Computed values

Crystal, Space group, System, Method, Result, experimental value
rhombohedral BaGeF6, No. 166, -, r2SCANh, theoretical lowest direct band-gap energy E_dir 8.114 eV, -
rhombohedral Cs3K2LiSb2, No. 166, -, r2SCAN+D4, theoretical lowest direct band-gap energy E_dir 1.720 eV, -
orthorhombic SrGeSn2O6, No. 44, -, HISS, theoretical lowest direct band-gap energy E_dir 4.363 eV, -
cubic SnS2, No. 227, [001]–[110] shear strain: +3.6%, HSE, theoretical lowest direct band-gap energy E_dir 2.073 eV, "unstrained SnS2 (CdI2 type, P-3m1): smallest direct gap = 2.88 eV (single crystal, forbidden direct transitions, optical absorption)"
CdIn2SiN4, I-42m, at 10 GPa, GGA-PBEsol, theoretical lowest direct band-gap energy E_dir 1.111 eV, -
cubic Sr2Ge, No. 225, -, HLE16, theoretical lowest direct band-gap energy E_dir 1.058 eV, -
CsAgTe, P-6m2, -, HSE, theoretical lowest direct band-gap energy E_dir 1.415 eV; harmonic mean of the directional hole effective masses 0.288 mₑ, -
tetragonal InS, No. 139, -, HSE, theoretical lowest direct band-gap energy E_dir 0.985 eV, "InS (β, orthorhombic): smallest direct gap = 2.58 eV"